With r²SCAN+rVV10, we obtain for ZnTeO4 (P21/c) a density of 6.37 g/cm³, an energy above competing phases of -25 meV/atom and a cohesive energy of 3.92 eV/atom.